Formula; Symmetry; System; Method; Residual resistivity ρ0 [uOhm cm]; Residual resistivity per unit defect concentration [μΩ cm per % of sites]
cubic Rh; Fm-3m, No. 225; random substitution of rhodium by titanium, 2.9 per 100 lattice sites, atoms at rest, averaged over directions; PBEsol + Kubo-Greenwood; 8.0; 2.8
cubic Ir; Fm-3m, No. 225; random substitution of iridium by tin, 2.9 per 100 lattice sites, atoms at rest, averaged over directions; PBEsol + Kubo-Greenwood; 12.6; 4.4